Calculations on In_i at the a-SiO₂/a-InGaZnO₄ interface (model no. 2) (3.7 Å from interface 2 in a-SiO₂, bonded to 4 O for q = +3 and to 1 O for q = +1) with TASK (remark: one site in one model; includes a wider rearrangement of the stack; not converged with the cell's size; an unsure charge correction; the same calculation in HSE06 missed its lab check) yield a (+3/+1) charge transition level above the a-InGaZnO₄ VBM of 1.82 eV. Calculations on the Al-decorated O vacancy (2 adjacent Hf replaced with 2 Al) in the vicinity of the a-HfO₂-on-a-InGaZnO₄ interface (within non-crystalline HfO₂, 0.0 Å from interface no. 1) with TASK (remark: one site in one model; one charge is only metastable; the glass itself may hold the carrier; the defect moves or rebonds away from this site; includes a wider rearrangement of the stack; an unsure charge correction; the same calculation in HSE06 missed its lab check) yield a (+1/0) charge transition level above the a-InGaZnO₄ VBM of -0.21 eV. Calculations on Mg_Al near the a-Al₂O₃/a-InGaZnO₄ interface (z = 0.5 Å into a-Al₂O₃ (z = 0 at interface 2), bonding neighbors: 4 O) with TASK (remark: one site in one model; the glass itself may hold the carrier; involves a charge at which the stack's own anions bond to each other; the same calculation in HSE06 missed its lab check) yield a (+1/-1) charge transition level above the a-InGaZnO₄ VBM of 0.15 eV.